Crystal  Space group  Case  Theory  Result
K₃Sb₂Te₃  R3  -  HSE06  calculated energy gap 2.0 eV
CoCuSb₂  P-3m1  -  r2SCAN  calculated energy gap 0.0 eV
Sc₄NiC₂O  Pmma  ISPIN = 1  r2SCAN  mass per unit volume 4.23 g/cc; cohesive energy E_c 6.11 eV/atom; DOS at the Fermi level 0.224 per eV per atom
KMoO₂  R-3m  -  r2SCAN+U  average volume per atom 14 A^3/atom
Ca₁₂La  I4/m  -  PBE  average volume per atom 42 A^3/atom
EuRuGa₂  Cmcm  -  r2SCAN  magnetic moment 1.7 μB per atom
LiFe(O₂)₂  P4₂/n  -  HSE06  average volume per atom 14 A^3/atom
SrMgBi2  I4/mmm  -  r2SCAN+rVV10  average volume per atom 32 A^3/atom
CoPd2Be3  P4/mmm  -  r2SCAN  mass per unit volume 8.10 g/cc; cohesive energy E_c 4.52 eV/atom; DOS at the Fermi level 0.172 per eV per atom
NiCr₂S₄  Fd-3m  -  r2SCAN  magnetic moment 0.6 μB per atom
scheelite-type BaMoO4  I41/a  -  r2SCANh  magnetic moment 0.0 μB per atom
scandium niobate  C2/m  -  r2SCAN  average volume per atom 14 A^3/atom
NiCrF₆  Fm-3m  -  r2SCAN  average volume per atom 14 A^3/atom
RuRhGaGe₂  Pcca  -  r2SCAN  magnetic moment 0.0 μB per atom
Na₂BeSi₅O₁₂  C2  -  r2SCAN  average volume per atom 10 A^3/atom
NaAu₂Sn₂  I4/mmm  -  r2SCAN  calculated energy gap 0.0 eV